DFT results

Q: What does r2SCAN+rVV10//rev-vdW-DF2 give for *Al(CH₃)₂Cl + *RuCl₄ → *Al(CH₃)₂Cl₂ + *RuCl₃ on the mixed Al/Ru-terminated RuAl(110) surface (remark: the same calculation in rev-vdW-DF2 missed its lab check; the energy of spin polarization is rev-vdW-DF2's; close to its periodic image, so may depend on the cell's size; only an estimate, as no saddle converged; the slab's lower magnetic state isn't used; further bonds break past the saddle)?
A: The activation energy relative to the separately adsorbed reactants is 1.48 eV.

Q: What does RPBE//r2SCAN+rVV10 give for the etch step (*O)3SiF + HF(g) + NH3(g) → (*O)2SiF2 + *OH + NH3(g) (HF breaking the Si-O back bond, with NH3 as the proton's relay) on α-cristobalite SiO₂ (101) slab, NH₂ coverage 4.9 nm⁻² (cell area 1.63 nm²) (remark: not checked against measurements; the surface is metastable, as it has a lower form)?
A: The energy of co-adsorption of both molecules prior to reaction (exothermic negative) is -0.57 eV, the E_rxn (non-interacting products minus non-interacting reactants) is 0.40 eV, the ΔEr for the most favorable site identified (isolated reactants → isolated products) is -0.11 eV and the energy of reaction from infinitely separated reactants to surface-bound products prior to desorption is 0.54 eV.

Q: What does transition-state theory with Eckart tunneling on r2SCAN-D4//ωB97X-D3(BJ) give for gas-phase protolytic ligand exchange between Ga(C₂H₅)₃ and CH₃C(O)OH forming Ga(CH₃C(O)O)(C₂H₅)₂ and C₂H₆ (remark: the same calculation in ωB97M-V missed its lab check on rates; overstated, as the saddle lies below the reactants)?
A: The base-10 logarithm of the limiting high-pressure rate constant k∞ in cm³ molecule⁻¹ s⁻¹ at 100 °C is -9.5, the base-10 logarithm of the limiting high-pressure rate constant k∞ in cm³ molecule⁻¹ s⁻¹ at 200 °C is -9.9, the base-10 logarithm of the limiting high-pressure rate constant k∞ in cm³ molecule⁻¹ s⁻¹ at 300 °C is -10.7 and the base-10 logarithm of the limiting high-pressure rate constant k∞ in cm³ molecule⁻¹ s⁻¹ at 400 °C is -11.4.

Q: What does PBEsol on HSE06 geometries give for the Al(Hf)–Sc(Hf) center in monoclinic HfO₂ (charge -1, spin 1/2, about C1 symmetry, nucleus: O with 3 Hf at 2.10 to 2.14 Å and 1 O at 2.16 Å, 2.16 Å from the atom with the most spin) (remark: this charge is never the stable one)?
A: The ¹⁷O isotropic hyperfine coupling constant is -52.0 MHz, the ¹⁷O anisotropic HFCC A_aniso (A∥ = A_iso + 2A_aniso) is -58.7 MHz, the CQ(¹⁷O) is -4.67 MHz and the atomic spin population (Voronoi partitioning) is 0.367 electrons.